First-principles data

DFT (LDA) gives GaNiV (No. 107) (remark: doubtful: it includes the strain energy of another functional's geometry) a formation energy from the elements of -0.3 eV per atom.